Calculated properties

Zr(CH3C(CH2)CH3)CpCl2 adsorbed on Al-terminated D023-ZrAl3(110) by rev-vdW-DF2 (remark: a bond is so stretched that an adsorbate may be little more than its pieces; some starts fell apart, so it may be short-lived) => shortest bond from adsorbate Zr to surface Al 3.01 Å, shortest bond from adsorbate C to surface Al 2.03 Å, shortest bond from adsorbate H to surface Zr 2.23 Å, shortest bond from adsorbate Cl to surface Al 2.30 Å, Zr-H bond length within the adsorbate 2.18 Å, C-H bond length within the adsorbate 1.15 Å